DFT results

| formula | space group | system | theory | result |
|---|---|---|---|---|
| AgScS2 | Fd-3m, cubic | - | DFT-r2SCAN | volumetric mass density 4.65 g/cc; cohesive energy of the solid 4.60 eV/atom |
| Ta2VW2C2 | I4/mmm | - | DFT-PBEsol | net magnetic moment μ 0.00 μB/atom |
| zinc-blende magnesium selenide | - | temperature: 300 | Boltzmann equation in the hybrid HSE06 | average lattice thermal conductivity at 300 K from the Boltzmann transport equation (HSE06) 25.59 W/m·K; lattice contribution to the thermal conductivity at 300 K, minimized over direction (Boltzmann equation, HSE06 hybrid functional) 25.59 W/m·K; ratio of maximum to minimum directional lattice thermal conductivity at 300 K from the Boltzmann transport equation with HSE06 1.00; average phonon broadening relative to mode frequency at 300 K from the BTE with the HSE06 hybrid functional 0.78 %; coherence fraction κC/κL at 300 K (HSE06, BTE) 0.67 % |
| AcBiO4 | Cmc2_1, orthorhombic | - | DFT-HSE06 | atomic volume 15.4 Å³/atom |
| orthorhombic copper(II) tantalate | Pmmm, orthorhombic | - | r2SCAN+U | atomic volume 11.8 Å³/atom |
| NaCu3S2(0001) | R-3m, rhombohedral | - | r2SCAN+rVV10 | surface energy γ 0.36 J/m^2 |
| Tl2Sn2S5 | C2/c | (11-1) surface | r2SCAN+rVV10 | surface energy γ 0.34 J/m^2 |
| orthorhombic YFeO3 | Pnma | - | a symmetry test for piezoelectricity | maximum thickness-extensional electromechanical coupling k_t² 0.0 %; piezoelectric charge coefficient d33 along the direction of its maximum 0.0 pC/N; magnitude of the longitudinal piezoelectric coefficient d33 along c 0.0 pC/N; maximum longitudinal piezoelectric constant e33 0.00 C/m²; max. clamped-film piezoelectric constant e31,f 0.00 C/m²; highest longitudinal piezoelectric g constant 0.0 mV m/N |
| germanium antimonide (GeSb) | C2/m, monoclinic | - | r2SCAN+rVV10 | atomic volume 28.2 Å³/atom |
| Na9CoGe6O18 | R3c | - | r2SCAN+rVV10 | shear modulus G 51 GPa; E-modulus 128 GPa |
| Si13As9 | P2/m, monoclinic | - | DFT-r2SCAN | volumetric mass density 3.02 g/cc; energy relative to competing phases 29 meV/atom; cohesive energy of the solid 4.01 eV/atom |
| Cs2BiVO6 | Pnma, orthorhombic | - | DFT-HSE06 | calculated Eg^dir 2.73 eV |
| Zr2S | P63/mmc | (10-13) surface | DFT-r2SCAN | surface energy γ 1.71 J/m^2 |
| MnGe3Te4 | R3m, rhombohedral | - | r2SCAN+rVV10 | volumetric mass density 6.21 g/cc; cohesive energy of the solid 3.36 eV/atom |
| Sr3Sc4O8 | R-3m | - | DFT-r2SCAN | net magnetic moment μ 0.00 μB/atom |
| Ca3Ta2Nb4O12 | Pmc2_1, orthorhombic | - | DFT-r2SCAN | bulk modulus K 168 GPa |